Computed values

- (101) surface of α-cristobalite SiO2 with a single-silanol density of 4.9 nm⁻², C atom (in C8H19HfN2O2; bonded to 3 H and C; C-C 1.49 Å) of the adsorbed product of the step O-Hf(NEtMe)3* + AcOH → O-Hf(NEtMe)2(OAc)* + HNEtMe (earlier: Hf(NEtMe)4 binds at O-H and loses NEtMe as HNEtMe), surface coverage 0.61 nm⁻²: PBEsol ΔSCF on r2SCAN+rVV10 geometries (remark: not checked against measurements; the product may have lower forms) BE(C 1s) − BE(C 1s, C bonded to 3 H and C in AcOH gas) -0.53 eV
- F-terminated amorphous Al2O3 (7.2 F nm⁻²), C atom (bonded to 3 F and C; one of 2 alike) of intact adsorbed hexafluoroacetylacetone (enol), surface coverage 0.90 nm⁻²: PBEsol ΔSCF on r2SCAN+rVV10 geometries (remark: not checked against measurements; one small patch, and a learned potential made the glass; the surface is metastable, as it has a lower form) C 1s binding energy shift referenced to gas-phase 1,1,1,5,5,5-hexafluoro-2,4-pentanedione (C bonded to 3 F and C), mean over 2 such atoms 0.00 eV
- amorphous HfO2 surface at a coverage of 6.7 OH per nm², C atom (bonded to 3 H and Si) of intact adsorbed SiMeCl3, surface coverage 0.84 nm⁻²: r2SCAN ΔSCF on r2SCAN+rVV10 geometries (remark: not checked against measurements; one small patch, and a learned potential made the glass; at best metastable, as a reacted form is lower; a bond of the surface opens) core-level C 1s binding-energy shift (relative to C bonded to 3 H and Si in gaseous SiMeCl3) -1.85 eV, initial-state part of the C 1s shift (relative to C bonded to 3 H and Si in gaseous SiMeCl3) -0.75 eV, final-state (screening) part of the C 1s shift (relative to C bonded to 3 H and Si in gaseous SiMeCl3) -1.10 eV